InCu2PdSc4 (R-3m, No. 166) by r2SCAN → nearest-neighbour Sc–Pd distance 2.73 angstrom, nearest-neighbour Sc–Cu distance 2.81 angstrom, nearest-neighbour Sc–In distance 2.95 angstrom
GaBiBaO4 (P2_1/m, No. 11) by r2SCAN → nearest-neighbour Ga–O distance 1.82 angstrom, nearest-neighbour Bi–O distance 2.11 angstrom, nearest-neighbour Ba–O distance 2.55 angstrom
Ti8MgS16 (P-3m1, No. 164) by r2SCAN+rVV10 → nearest-neighbour Ti–S distance 2.38 angstrom, nearest-neighbour Mg–S distance 2.55 angstrom
Zn2KCs3F9 (P-3m1, No. 164) by r2SCAN → nearest-neighbour Zn–F distance 1.94 angstrom, nearest-neighbour K–F distance 2.54 angstrom, nearest-neighbour Cs–F distance 3.01 angstrom
Pt6Rh5Fe (Immm, No. 71) by r2SCAN → nearest-neighbour Rh–Pt distance 2.69 angstrom, nearest-neighbour Fe–Rh distance 2.70 angstrom, smallest rhodium–rhodium separation d_min 2.70 angstrom, nearest-neighbour Fe–Pt distance 2.71 angstrom
Sn2Ni4Y3 (C2/m, No. 12) by r2SCAN → smallest nickel–nickel separation d_min 2.40 angstrom, nearest-neighbour Ni–Sn distance 2.54 angstrom, nearest-neighbour Y–Ni distance 2.78 angstrom
CrSc3Rb3Se8 (R-3m, No. 166) by r2SCAN+rVV10 → nearest-neighbour Cr–Se distance 2.60 angstrom, nearest-neighbour Sc–Se distance 2.70 angstrom, nearest-neighbour Rb–Se distance 3.36 angstrom
Ni2Y2SiC (Immm, No. 71) by r2SCAN → nearest-neighbour Ni–C distance 1.79 angstrom, nearest-neighbour Ni–Si distance 2.29 angstrom, nearest-neighbour Y–C distance 2.53 angstrom
SrCu8As4 (I4/m) by r2SCAN → nearest-neighbour Cu–As distance 2.42 angstrom, nearest-neighbour Sr–As distance 3.32 angstrom
AgS2 (P2/c, No. 13) by r2SCAN → smallest sulfur–sulfur separation d_min 2.04 angstrom, nearest-neighbour Ag–S distance 2.44 angstrom
MgPbBaTe3 (P2_1/m, No. 11) by r2SCAN+rVV10 → nearest-neighbour Mg–Te distance 2.74 angstrom, nearest-neighbour Pb–Te distance 3.07 angstrom, nearest-neighbour Ba–Te distance 3.46 angstrom
GaZr2Si (Amm2, No. 38) by r2SCAN → nearest-neighbour Ga–Si distance 2.50 angstrom, nearest-neighbour Zr–Ga distance 2.78 angstrom, nearest-neighbour Zr–Si distance 2.78 angstrom
Zr4CuTe8 (F-43m, No. 216) by r2SCAN+rVV10 → nearest-neighbour Cu–Te distance 2.53 angstrom, nearest-neighbour Zr–Te distance 2.89 angstrom
ZnTe5 (Cmmm, No. 65) by r2SCAN+rVV10 → nearest-neighbour Zn–Te distance 2.83 angstrom, smallest tellurium–tellurium separation d_min 3.01 angstrom
AlCuRuSc (Pmmm, No. 47) by r2SCAN → nearest-neighbour Cu–Al distance 2.65 angstrom, nearest-neighbour Sc–Ru distance 2.65 angstrom
C14H14CdN4O4 (Iba2) by r2SCAN+rVV10 → nearest-neighbour N–H distance 1.01 angstrom, nearest-neighbour C–H distance 1.08 angstrom, nearest-neighbour C–O distance 1.26 angstrom, nearest-neighbour C–N distance 1.34 angstrom, nearest-neighbour O–N distance 1.37 angstrom, smallest carbon–carbon separation d_min 1.38 angstrom